Computed values

- zinc-blende GaAs (F-43m), N on As's site next to Te on As's site, charge +1, atom: Te with 4 Ga at 2.67 to 2.74 Å, part of the defect: r2SCAN Bader charge of Te (ground state) -0.50 e